Calculated properties

reactant complex (RC) for HfF₄ + CH₃C(O)OH → Hf(CH₃C(O)O)F₃ + HF (protolysis, gas phase), singlet / ωB97X-D3(BJ) / d(H–F) for the bond formed by the reaction: 1.63 Å / bond order (Mayer) of the H–F bond formed on going from reactants to products: 0.11
transition state for the gas-phase protolysis reaction W(NH₂)F₅ + NH₃ → W(NH₂)₂F₄ + HF, singlet path / ωB97X-V / H···F separation in the nascent bond: 1.00 Å / Mayer bond order of the forming H-F bond: 0.76